Simulation summary

crystal & space group & functional & result \\
\hline
Tb$_2$Co$_2$I & P6$_3$/mmc & r2SCAN meta-GGA & mean imaginary part of the interband dielectric function from 800 to 2500 nm 17 \\
C$_{17}$H$_{14}$CuN$_3$S & P$\bar{1}$ & r2SCAN + spin-orbit coupling & SOC-corrected r2SCAN band gap 1.18 eV \\
KPO3 & P21/c & r2SCAN meta-GGA & mean Bader effective charge Q$_B$ of K 0.89 e; mean Bader effective charge Q$_B$ of P 3.84 e; mean Bader effective charge Q$_B$ of O -1.58 e \\
PtIrO$_4$ & Cmmm & r2SCAN meta-GGA & Drude plasma frequency 2.08 eV; root-mean-square Fermi velocity 2.40 ×10⁵ m/s; ρλ 30.3 ×10⁻¹⁶ Ω m²; plasma frequency along the direction where it is lowest 1.28 eV; ω$_p$,max 2.58 eV; product of resistivity and electron mean free path along the most favourable axis 21.7 ×10⁻¹⁶ Ω m² \\
Rb$_6$AuBr$_2$Cl$_3$ & C2/m & HSE06 hybrid DFT & theoretical band gap E$_g$ 4.0 eV \\
C13H12F3N5 & P-1 & r2SCAN+rVV10 shifted to the HSE06 gap & theoretical absorption onset energy minus bandgap 0.00 eV; photon energy hν at the 10 per micron onset of direct absorption 3.54 eV; direct absorption coefficient at 589 nm 0.00 per μm; maximum theoretical PV efficiency for a 0.5-micrometer-thick absorber (direct absorption only) 1.2 % \\
MnPd4Pt & P2/m & r2SCAN meta-GGA & average QTAIM atomic volume of Mn 10.6 Å3; average QTAIM atomic volume of Pd 15.3 Å3; average QTAIM atomic volume of Pt 17.8 Å3 \\
RbPuSe$_4$ & P4/nbm & HSE06 hybrid DFT & theoretical band gap E$_g$ 1.8 eV \\
C$_3$BiH$_9$ & P$\bar{1}$ & r2SCAN+rVV10 & ΔE$_{hull}$ 170 meV/atom; E$_{coh}$ 3.64 eV atom⁻¹; D$_{calc}$ 3.13 g cm⁻³; formation enthalpy with spin-orbit coupling -0.038 eV atom⁻¹ \\
V2Mn & Cmcm & r2SCAN meta-GGA & bare intraband plasma frequency ħω_p 4.86 eV; minimum principal-axis bare plasma energy ħω_p,min 3.71 eV; lowest-energy plasmon 10.46 eV; solar absorptivity of the opaque material 39 %; luminous transmittance of a 10 nm thick film 15 %; width of the hyperbolic frequency range 0.00 eV \\
BaAsO2Cl & Cmcm & r2SCAN meta-GGA & average volume per atom 20 Å³ per atom \\
Sc$_4$Ni$_2$Pt & R$\bar{3}$m & r2SCAN meta-GGA & σ$_{abs}$/V for a small spherical nanoparticle in water at λ = 400–700 nm 19 μm²/μm³; σ$_{abs}$/V for a small spherical nanoparticle in water at λ = 700–1350 nm 6.7 μm²/μm³ \\
K$_2$CeAlSi$_4$O$_{12}$ & C2/c & r2SCAN+U & 44 component of the elastic stiffness tensor in Voigt notation 27.5 GPa; 55 component of the elastic stiffness tensor in Voigt notation 34.4 GPa; 66 component of the elastic stiffness tensor in Voigt notation 31.7 GPa; 15 component of the elastic stiffness tensor in Voigt notation 3.8 GPa; 25 component of the elastic stiffness tensor in Voigt notation -2.6 GPa; 35 component of the elastic stiffness tensor in Voigt notation -7.2 GPa \\
C$_{24}$H$_{16}$Cl$_4$I$_2$N$_4$O$_4$Ru$_2$ & P$\bar{1}$ & r2SCAN+rVV10 & valence-band separation E$_{v1}$ − E$_{v2}$ 0.00 eV \\
La$_2$U$_2$O$_7$ & Fd$\bar{3}$m & HSE06 hybrid DFT & theoretical band gap E$_g$ 0.9 eV \\
SrCaCu$_4$Ge$_2$ & P$\bar{6}$m2 & r2SCAN meta-GGA & average QTAIM atomic volume of Sr 20.4 Å3; average QTAIM atomic volume of Ca 14.9 Å3; average QTAIM atomic volume of Cu 17.8 Å3; average QTAIM atomic volume of Ge 24.1 Å3 \\